Within r2SCANh, Cu2SiTe3 (Cc) is found to have a magnetic moment of 0.00 μB/atom.
Mg6SeS5 (C2/m) was studied in r2SCAN, where its calculated density equals 2.95 g/cm^3, its ΔE vs. competing phases equals 9 meV atom⁻¹ and its cohesive energy per atom equals 3.93 eV per atom.
Within r2SCAN+rVV10, Li2MgCdP2 (P-4m2) is found to have a bulk modulus B of 59 GPa.
Within r2SCAN, Zr5TaSi4(130) (P4/m) is found to have a work function Φ of 3.94 eV.
Within r2SCAN, Sr6Ca7 (R-3m) is found to have a bulk modulus B of 15 GPa.
Within r2SCAN, La2Sn3 (P-1) is found to have a γ (most stable face and termination) of 0.72 J/m².
Within r2SCAN, Tb3Ir3Ga8 (Immm) is found to have a calculated density of 10.65 g/cm^3, a ΔE vs. competing phases of 59 meV atom⁻¹ and a DOS at the Fermi level of 0.44 per eV per atom.
Within r2SCAN+rVV10, the (001) surface of NaGa(SO4)2 (C2/m) is found to have an E_vac − E_CBM (semilocal DFT) of 0.81 eV and an E_vac − E_VBM (semilocal DFT) of 6.18 eV.
Within r2SCAN, Cu16B15AsSe32(110) (I-4) is found to have an E_surf of 0.19 J/m².
Within PBEsol, Zr2VAl3 (R-3m) is found to have a calculated band gap of 0.00 eV.
Within r2SCAN, of the electrons alone, at long wavelengths, ordered Hf0.5Zr0.5O2 (P2_1/c) is found to have a linear birefringence of 0.127 and a refraction index of 2.126.
Within r2SCAN, Sr2Al3Ge (Cm) is found to have a calculated density of 3.62 g/cm^3, a cohesive energy per atom of 3.39 eV per atom and a DOS at the Fermi level of 0.446 per eV per atom.
Within r2SCAN, ErPdSb(100) (F-43m) (remark: may be polar) is found to have an E_surf of 1.21 J/m².
A Cu interstitial defect (Cu_i) in Y3AlO6 (Cmc2_1) was studied in r2SCAN, against HSE06's band edges, where its donor ionization energy equals 1.36 eV, its ionisation energy of the defect's deepest level with respect to the closer band edge equals 1.80 eV and its acceptor ionization energy equals 4.91 eV.
WRu2Be(210) (Fm-3m) was studied in r2SCAN, where its E_surf equals 3.43 J/m².
Within r2SCAN, Zn3N2 (Ia-3) (no spin) is found to have a V/N of 11.5 A^3/atom.